Calculations on the complex formed by a substitutional Al impurity at the Si site and a substitutional As impurity at the Si site in quartz (silica) [P3_221, no. 154] (charge +1, spin 1/2, about C1 symmetry, nucleus: O with 1 Si at 1.60 Å and 1 Al at 1.68 Å, 2.77 Å from the atom with the most spin) with HSE06 (remark: HSE06, which gave the structure, may spread the hole too far) yield an a_iso(¹⁷O) of -4.86 MHz, a ¹⁷O dipolar hyperfine coupling T (A∥ = a_iso + 2T) of -13.1 MHz, a ¹⁷O quadrupole coupling constant of -3.26 MHz, a quadrupolar asymmetry parameter ηQ of 0.75, a net unpaired spin inside the atomic Voronoi polyhedron of 0.076 electrons and a local s-channel spin population (PAW-sphere projection) of 0.001 electrons. With RPBE//rev-vdW-DF2, we obtain for the reaction AlI* → Al* + I* on Al-terminated θ-CuAl2(001) (remark: this method puts whole depositions too far uphill) a ΔE_rxn (species adsorbed separately) of -0.20 eV.